r2SCAN+rVV10 predicts that a vacuum-separated ZrO<sub>2</sub> (110) slab containing 7 cation planes and constructed from the tetragonal structure (space group P42/nmc) (indices in the a, b, c = 3.6, 3.6, 5.2 Å setting, adsorbate-free) (remark: not checked against measurements; it may have no barrier to the lower form; only metastable; the k-mesh can miss a band edge) has an EA (bulk band edge, mean of both faces) of 3.52 eV.